a shorted capacitor of tetragonal (P4mm) PbZr0.5Ti0.5O3 (001) between TiN(001) electrodes, 17 cation planes thick, ending in PbO, ordered alloy, rock-salt TiN strained to fit the film, abrupt single-domain model by TASK on r²SCAN+rVV10 geometries (remark: not checked against measurements; the electrode is strained by up to 5.5%; sensitive to spin; a band edge is near the Fermi level in r2SCAN+rVV10, so carriers may spill into the film) → out-of-plane electric field in the film (negative if it opposes the polarization) 2.4 MV/cm
shorted FeCAP made of (001)-oriented Pca21 HfO2 and (111)-oriented, titanium-terminated TiN electrodes, 8 cation planes thick, rock-salt TiN strained to fit the film, abrupt single-domain model, polarization counted from cubic fluorite, with 1/2 O added and 1/2 H added for each outermost cation at its top interface, polarized toward the top interface by TASK on r²SCAN+rVV10 geometries (remark: not checked against measurements) → out-of-plane electric field in the film (negative if it opposes the polarization) -0.2 MV/cm
short-circuited TaC(111)/Zn0.67Mg0.33O(0001)/TaC(111) capacitor with a wurtzite film and Ta-terminated electrodes, 8 cation monolayers, zigzag-chain minority-cation order, rs-TaC epitaxially strained to the film, single-domain state by RPBE on r²SCAN+rVV10 geometries (remark: not checked against measurements; an interface reacted; a band edge is near the Fermi level in r2SCAN+rVV10, so carriers may spill into the film) → out-of-plane electric field in the film (negative if it opposes the polarization) -1.4 MV/cm
Ir(111)/Pca2_1-Hf0.5Zr0.5O2(111)/Ir(111) junction in short circuit, 6 cation planes thick, ordered alloy, fcc Ir strained to fit the film, abrupt single-domain model, polarization counted from cubic fluorite, with 1/2 N added for each outermost cation at its top interface, polarized away from the top interface by TASK on r²SCAN+rVV10 geometries (remark: not checked against measurements) → out-of-plane electric field in the film (negative if it opposes the polarization) -3.9 MV/cm
Pca2_1 Hf0.5Zr0.5O2(001) ferroelectric capacitor with RuAl(110) top and bottom electrodes in short circuit, 8 cation planes, ordered alloy, CsCl-type RuAl matched to film, abrupt, single domain, P from cubic fluorite, N added at 1/2 per outermost cation at the top interface, polarized toward the top interface by TASK on r²SCAN+rVV10 geometries (remark: not checked against measurements) → out-of-plane electric field in the film (negative if it opposes the polarization) -1.4 MV/cm
shorted FeCAP made of (001)-oriented Pca21 Hf0.5Zr0.5O2 and (100)-oriented, oxygen-terminated IrO2 electrodes, 8 cation planes thick, ordered alloy, rutile IrO2 strained to fit the film, abrupt single-domain model, polarization counted from cubic fluorite, with 1/2 O removed for each outermost cation at its top interface, polarized away from the top interface by TASK on r²SCAN+rVV10 geometries (remark: not checked against measurements) → out-of-plane electric field in the film (negative if it opposes the polarization) -5.5 MV/cm
short-circuited TiN(111)/Al0.67Sc0.33N(0001)/TiN(111) capacitor with a wurtzite film and Ti-terminated electrodes, 8 cation planes thick, ordered alloy with zigzag chains of the rarer cation, rock-salt TiN strained to fit the film, single domain, with Y in place of all the outermost cations at its top interface, polarized away from the top interface by TASK on r²SCAN+rVV10 geometries (remark: not checked against measurements; the electrode is strained by up to 5.6%; carriers spilled into the film in r2SCAN+rVV10, so barriers and fields reflect a pinned band edge, not the interface) → out-of-plane electric field in the film (negative if it opposes the polarization) 16.8 MV/cm
PbZr0.5Ti0.5O3(001) thin-film capacitor (polar tetragonal P4mm phase) with O-terminated IrO2(101) electrodes at zero bias (short circuit), 11 cation planes thick, ending in PbO, ordered alloy, rutile IrO2 strained to fit the film, single domain by RPBE on r²SCAN+rVV10 geometries (remark: not checked against measurements; the electrode is strained by up to 5.9%; an interface reacted) → out-of-plane electric field in the film (negative if it opposes the polarization) -2.1 MV/cm
polar orthorhombic Hf0.5Zr0.5O2(001) thin film (space group Pca2_1) with silicon-terminated CoSi2(001) top and bottom electrodes shorted together, 8 cation planes thick, ordered alloy, fluorite-type CoSi2 strained to fit the film, abrupt single-domain model, polarization counted from cubic fluorite, with 1/2 O removed and 1/2 N added for each outermost cation at its top interface, polarized away from the top interface by PBEsol on r²SCAN+rVV10 geometries (remark: not checked against measurements; the electrode is strained by up to 5.1%) → out-of-plane electric field in the film (negative if it opposes the polarization) 0.1 MV/cm
a shorted capacitor of polar (Pca21) Hf0.5Zr0.5O2 (001) between W(110) electrodes, 8 cation planes thick, ordered alloy, bcc W strained to fit the film, abrupt single-domain model, polarization counted from cubic fluorite, with Nb in place of the metal of the electrode's first plane at its top interface, polarized toward the top interface by r²SCAN+rVV10 (remark: not checked against measurements) → out-of-plane electric field in the film (negative if it opposes the polarization) -1.5 MV/cm
slab of hexagonal wurtzite Al0.67Sc0.33N(0001) in contact on both sides with the (0001) surface of short-circuited ruthenium electrodes, 8 cation planes thick, ordered alloy with zigzag chains of the rarer cation, hcp Ru strained to fit the film, abrupt single-domain model, with 1 N added for each outermost cation at its top interface, polarized toward the top interface by r²SCAN+rVV10 (remark: not checked against measurements) → out-of-plane electric field in the film (negative if it opposes the polarization) 2.5 MV/cm
wurtzite Al0.67Sc0.33N(0001) capacitor with short-circuited Pt(111) electrodes, 8 cation planes thick, ordered alloy with zigzag chains of the rarer cation, fcc Pt strained to fit the film, abrupt single-domain model, with 1 N removed and 1 O added for each outermost cation at its top interface, polarized away from the top interface by RPBE on r²SCAN+rVV10 geometries (remark: not checked against measurements) → out-of-plane electric field in the film (negative if it opposes the polarization) 2.0 MV/cm